Simulation summary

1. amorphous In-Ga-Zn oxide (In:Ga:Zn = 1:3:2), Ga atom (bonded to 5 O; 3.10 Å from the defect) at an O vacancy holding two H (charge 0; as two H on metals; the missing O was bonded to 2 Ga and 2 Zn; nearest metals Zn at 1.9 Å, Ga at 2.0 Å, Ga at 2.1 Å, Zn at 2.4 Å and Zn at 3.4 Å): r²SCAN (remark: not checked against measurements; a learned potential made the glass; with the core hole its sign may differ) initial-state Ga 1s binding-energy shift (relative to its element's mean in the defect-free film) 0.10 eV, initial-state Ga 1s binding-energy shift (relative to the same atom without the defect) 0.09 eV
2. amorphous ternary oxide containing gallium and zinc in a mole ratio of 5 to 1, O atom (neighbours Ga at 1.91 Å (which has 4 O), Ga at 1.93 Å (5 O), Ga at 1.99 Å (5 O)), pristine, quenched model 2, 1 eV broadening, energies calibrated against the measured ZnO peak: r²SCAN with half a core hole (remark: not checked against measurements; a learned potential made the glass) peak cross-section of the O K-edge absorption (1st of 3 peaks) 1.26 Mb, peak cross-section of the O K-edge absorption (2nd of 3 peaks) 0.92 Mb, peak cross-section of the O K-edge absorption (3rd of 3 peaks) 0.58 Mb
3. HF2⁻ attack on a SiH2(GeH3)-GeH3 cluster representing SiGe with Si–Ge bond rupture in aqueous medium, etchant at 1 mol/L, no additional explicit waters, associative path: LC-ωPBE-D3(BJ)/SMD//B3LYP-D4 (remark: this method missed its lab check; with so few waters the barrier may be far off; ωB97M-V's barriers for Ge and SiGe are far above those from measured etch rates) Gibbs energy barrier at 25 °C (largest rise from the reactants or any minimum reached first) 86.7 kJ/mol, log10 of the Eyring rate per bond in s⁻¹ (25 °C, 1 mol/L of etchant) -2.4
4. hexagonal CMo (P-6m2, no. 187), Sn-on-Mo substitution (Sn_Mo), Δμi ≤ 0 and vacancy E_f ≥ 0 as the only bounds on the rich limits, no limits from other compounds: r²SCAN (remark: not checked against measurements) solution energy (Mo-rich, Sn from bulk Sn) 5.35 eV, solution energy (C-rich, Sn from bulk Sn) 4.92 eV
5. AlP (F-43m) with Be on 1.56% of the Al sites (3.8×10²⁰ cm⁻³), periodic array of neutral dopants, at the undoped r2SCAN lattice, no spin-orbit coupling: r²SCAN (remark: the same calculation in HSE06 missed its lab check) calculated change in the band gap on doping (between the host-like band edges) -0.023 eV
6. cubic CoSi (P213, no. 198), interstitial He (He_i) diffusion: RPBE + harmonic transition-state theory on rescaled r²SCAN geometries and vibrations (remark: not checked against measurements; most of the impurity would be trapped at vacancies, so a measured diffusivity would be lower) log10 of the diffusivity in m²/s (100 °C) -9.9, log10 of the diffusivity in m²/s (400 °C) -8.7, log10 of the diffusivity in m²/s (800 °C) -8.2, activation energy of diffusion (Arrhenius slope at 400 °C) 0.20 eV, log10 of the diffusion prefactor D0 in m²/s (400 °C) -7.2
7. AlN, Y-on-Al substitution neighboring a N interstitial (Y_Al–N_i), charge +2, spin 1/2, about C1 symmetry, nucleus: N with 4 Al at 1.82 to 1.91 Å, 3.33 Å from the atom with the most spin: HSE principal ¹⁴N hyperfine value (smallest in size) 3.69 MHz, principal ¹⁴N hyperfine value (middle in size) 3.72 MHz, principal ¹⁴N hyperfine value (largest in size) 8.55 MHz, core-polarization part of the isotropic ¹⁴N hyperfine coupling -1.42 MHz
8. adsorbed F atom on an isolated MoS2 monolayer (2H polytype) with both in-plane lattice constants expanded by 4%: HSE (remark: a shallow level, mostly set by the cell's size; such values missed their lab check) transition level above valence band (+1/0) 0.75 eV, transition level below conduction band (+1/0) 0.54 eV, transition level relative to the vacuum level (+1/0) -5.41 eV
9. Cl diffusion along the coincidence interface of Cu(111) with Al-terminated α-Al2O3(0001), matched at 13:4 surface cells, rotated by 13.9°, Al2O3 strained by -4.2% and -4.2%: RPBE (remark: the same calculation in r2SCAN missed its lab check; an idealized interface; the cell's two interfaces act on each other across the thin layer) energy of the substitutional Cl above the most stable state of Cl there 0.31 eV
10. solid Cu(C8H23Si3)(C11H20N2) (C8H23Si3 has SMILES CC[Si-]([Si](C)(C)C)[Si](C)(C)C, C11H20N2 has SMILES CC(C)(C)n1[c-][n+](C(C)(C)C)cc1), crystalline molecular solid, P-1 symmetry, primitive-cell Z = 2: r²SCAN+rVV10//rev-vdW-DF2 (remark: the same calculation in rev-vdW-DF2 missed its lab check on differences between like compounds) static sublimation energy (no vibrations) 152.0 kJ/mol, sublimation enthalpy at 298 K 147.9 kJ/mol
11. hydrolytic breaking of the Si-Si bond by aqueous acid (H3O⁺) in silicon modeled as the cluster SiHF2-SiH3, 3 additional explicit water molecules, 1 M etchant, associative mechanism: B3LYP-D4/C-PCM (remark: this method missed its lab check; probably too high, as the hydronium must stay beside the bond) Gibbs energy rise at 25 °C (between the two points that set ωB97M-V's barrier) 165.7 kJ/mol
12. amorphous InGaZnO4, Zn atom (with a share of the trapped electrons; neighbours O at 1.95 and 1.97 Å; H at 1.61 Å; nearest metal In at 2.63 Å; 1.61 Å from the defect) at an O vacancy holding one H (charge -1; as H on metal; the missing O was bonded to 2 In and 2 Zn; nearest metals Zn at 1.8 Å, Zn at 2.0 Å, In at 2.1 Å, In at 2.6 Å and Zn at 3.8 Å): LAK on r²SCAN geometries (remark: such values missed their lab check; a learned potential made the glass; it may ionize in a larger cell; metals trap two of the electrons, and in HSE06 such forms are almost never as stable as charge +1) quadrupole coupling C_Q of ⁶⁷Zn 29.5 MHz, field-gradient asymmetry η 0.34